First-principles data

Calculations on lanthanum bismuth telluride (La10Bi3Te3) in P-62m, No. 189 with r²SCAN+rVV10 yield a wavelength (dip in reflectance) of 550 nm and a reflectance (dip in reflectance) of 28 %.
With r²SCAN+rVV10 shifted to the HSE06 gap, we obtain for C12H16Cl2N2Si in P-1, No. 2 a refractive index at long wavelengths of 1.77, an electronic permittivity of 3.12, a refractive index at 589 nm of 1.81, a birefringence at long wavelengths of 0.242, a birefringence at 589 nm of 0.272 and a Abbe number of 27.
With r²SCAN, we obtain for Ni2CoGe in P4/mmm a net magnetic moment of 0.00 μB/atom.
Calculations on Ba8FeNb6O24 in C2/m with r²SCAN+U yield a density of 6.29 g/cm³.
With r²SCAN+rVV10, we obtain for barium ruthenium germanide (BaRuGe) in P4/nmm, No. 129 a permittivity at 633 nm (ε1) of 3.9 and a permittivity at 633 nm (ε2) of 12.
With r²SCAN+rVV10, we obtain for intermetallic In3SnBi in C2/m, No. 12 a width of hyperbolic range of 0.00 eV and a mean interband ε2 from 800 to 2500 nm of 92.
With r²SCAN, we obtain for MgBeSi2P4 in I-4, No. 82 a mean electron effective mass of 0.39 m_e.
With r²SCAN, we obtain for intermetallic La4RuPd in C2/c, No. 15 a mean Bader charge (La) of 0.90 e, a mean Bader charge (Ru) of -1.66 e and a mean Bader charge (Pd) of -1.93 e.